TASK on r²SCAN+rVV10 geometries gives P3̅m1 HfS₂ with Ta at 3.1×10²⁰ cm⁻³ on 2.08% of Hf sites (bulk layered crystal, periodic array of neutral dopants, at the undoped r2SCAN+rVV10 lattice, no spin-orbit coupling) (remark: not checked against measurements) a percentage contribution of tantalum to the conduction band minimum (CBM) of 11 % and a CBM spin splitting (minority − majority) of 0.043 eV.